Computed values

compound & system & method & remark & result \\
\hline
bare C54-TiSi2(001) & surface Ti atom (bonded to H and 8 Si, and to C and Al of the adsorbate; level with the adsorbate-free surface's top heavy atom) beside reacted AlHMe2 (split into C2H6Al (on Si and Ti) and H (on Si and Ti)), coverage 0.64 per nm² & RPBE ΔSCF on r²SCAN+rVV10 geometries & its lab check passed, but had no case like this; the thin slab distorts; the surface is metastable, as it has a lower form; other products may be lower & XPS chemical shift of Ti 2p3/2 from the substrate component 0.55 eV \\
TiN(100) (clean surface) & surface Ti atom (bonded to 5 N, and to C of the adsorbate; 0.1 Å above the adsorbate-free surface's top heavy atom) beside the adsorbed product of the step AlMe3 → AlMe2* + Me*, coverage 0.86 × 10¹⁴ cm⁻² & r²SCAN ΔSCF on r²SCAN+rVV10 geometries & its lab check passed, but had no case like this; the program warned about the relaxation's electronic state; the product may have lower forms & XPS chemical shift of Ti 2p3/2 from the substrate component 0.39 eV; Ti 2p3/2 BE shift from the substrate line (initial-state part only) 0.33 eV; final-state (screening) contribution to the Ti 2p3/2 binding energy shift from the substrate line 0.06 eV \\